DFT results

NaCa4Sb3 (space group I4/mcm)
functional: GGA-PBE
E_f: -0.80 eV per atom

monoclinic PtIF (space group Pc)
functional: r²SCAN+rVV10
magnetic moment per atom: 0.00 Bohr magnetons per atom

hexagonal BiBaLi (space group P63/mmc)
functional: r²SCAN
E_f: -1.03 eV per atom

LuTiVB6 (space group P-6m2)
functional: r²SCAN
average volume per atom: 9.0 Å3/atom